Crystal	System	Functional	Result
Mo((CH3)3CN)2(CH3NCH2)(N(CH3)2) adsorbed on Mo/Si-terminated tetragonal MoSi2(110)	-	rev-vdW-DF2	longest C-N bond length in the adsorbate 1.50 angstrom; internal C-C bond length of the adsorbate 1.54 angstrom; intramolecular C–H bond length of the adsorbed species 1.17 angstrom
Al(iPr-amd)(C2H5) adsorbed on Al/Cu-terminated θ-CuAl2(101)	iPr-amd: N,N'-diisopropylacetamidinate	rev-vdW-DF2	longest C-N bond length in the adsorbate 1.51 angstrom